DFT results

| Compound | Symmetry | System | Functional | Result |
|---|---|---|---|---|
| Sc3Zr2Co2 | C2/m | (001) surface, 14.9 Å film | DFT-r2SCAN | electronic density of states near the Fermi level (within about 0.2 eV) 1.244 states/eV per atom |
| Ga2SnTe | I-42d | Cd substitutional on Ga, Cd doping level: 12.5% | DFT-PBEsol | calculated electronic gap between occupied and empty levels 0.000 eV |